Calculated properties

- EuCu in P63/mmc: r²SCAN electronic DOS in a window of about ±0.2 eV centered on the Fermi energy 0.923 states/eV per atom, spin polarisation in the vicinity of the Fermi level 47.04 %, VRH shear modulus G 14.35 GPa, polycrystalline Young's modulus (Hill) 36.76 GPa, single-crystal elastic constant C11 62.94 GPa, single-crystal elastic constant C12 29.64 GPa
- BaMgIn3 in I-4m2, at 1 GPa: HSEsol electronic DOS in a window of about ±0.2 eV centered on the Fermi energy 0.260 states/eV per atom